Q: What does optPBE-vdW give for Sb2S2Se (R-3m)?
A: The volume is 26.6 Å^3/atom.

Task: estimate the SevenNet-0 (machine-learned potential) result for strontium orthogermanate (Sr2GeO4) (I4/mmm).
Answer: volume 13.5 Å^3/atom

Q: What does PBEsol give for NaKTa2S4 (P-3m1)?
A: The volume is 18.4 Å^3/atom.

Task: estimate the r²SCAN result for Cu2CdSnS2Te2 (Fmm2).
Answer: largest Sn–ligand distance in the first coordination shell 2.746 angstrom

Q: What does PBEsol give for HgMg3S2Te2 (R3m)?
A: The volume is 28.0 Å^3/atom.

Task: estimate the r2SCAN+D3(BJ)-ATM result for lanthanum arsenate (LaAsO4) (I41/a).
Answer: volume 13.2 Å^3/atom

Task: estimate the r²SCAN result for Hf2N2Te (P63/mmc).
Answer: mean density of states in a window of roughly ±0.2 eV centred on EF 0.073 states/eV per atom

Q: What does r²SCAN give for CaBi2TiO6 (R3) (6 GPa) (remark: without LO-TO splitting)?
A: The top zone-centre optical mode is 694 cm^-1.

Q: What does G0W0+BSE give for MgZnO2 (P4/mmm) (1 + 1 superlattice)?
A: The BSE refractive index at 589 nm is 1.929.

Q: What does r2SCAN+D3(BJ) give for ZrMoS3Te (P3m1)?
A: The computed band gap is 0.00 eV.

Task: estimate the r²SCAN result for Y2S2Se (Immm).
Answer: electron effective mass m* 0.47 m₀

Task: estimate the HSE06 result for BeZnGe2As4 (I-4) (-0.5% uniaxial strain along [110]).
Answer: a-axis length 5.525 angstrom, lattice parameter c 11.08 angstrom, ρ 5.098 g/cc, average distance from each atom to its closest neighbor 2.333 angstrom, shortest As–neighbor distance in the first coordination shell 2.269 angstrom and largest As–ligand distance in the first coordination shell 2.451 angstrom